Computed values

compound & symmetry & case & functional & remark & isotropic ¹¹B hyperfine coupling a [MHz] & axial ¹¹B hyperfine coupling b (A∥ = a + 2b) [MHz] \\
\hline
cubic BN & F$\bar{4}$3m & complex formed by a N vacancy defect and a Si substitutional on B, charge 0, spin 1, about C3v symmetry, nucleus: B with 4 N at 1.56 to 1.58 Å, 4.66 Å from the atom with the most spin, mean of 3 alike & hybrid DFT (HSE06) & in a test radical the isotropic part was over 25% off the all-electron value & 2.98 & 0.53 \\